| Crystal | Symmetry | System | Theory | Remark | Integrated spin magnetization in the atom's Voronoi volume [electrons] |
|---|---|---|---|---|---|
| HfSiO4 | I41/amd | P on Si's site, charge -2, spin 1/2, about C1 symmetry, nucleus: Si with 4 O at 1.66 to 1.75 Å and 1 P at 2.44 Å, 2.44 Å from the atom with the most spin | PBEsol on HSE06 geometries | this charge is never the stable one | 0.039 |
| m-hafnia | - | substitutional C impurity at the O site, charge +3, spin 1/2, on the O site with 3 Hf at a mean 2.08 Å, about C1 symmetry, nucleus: Hf with 6 O at 2.06 to 2.19 Å and 1 C at 2.31 Å, 2.31 Å from the atom with the most spin | PBEsol on HSE06 geometries | - | 0.093 |
| zincblende silicon carbide | - | carbon divacancy (V_C–V_C), 3C polytype, charge +1, spin 1/2, about Cs symmetry, nucleus: Si with 2 C at 2.02 Å and 3 Si at 2.38 to 2.63 Å, 2.63 Å from the atom with the most spin | PBEsol on HSE06 geometries | - | 0.103 |
| zincblende gallium(III) arsenide | - | As self-interstitial, charge 0, spin 1/2, about Cs symmetry, nucleus: Ga with 5 As at 2.44 to 2.72 Å, 2.72 Å from the atom with the most spin, mean of 2 alike | DD-PBE0 on HSE06 geometries | - | 0.017 |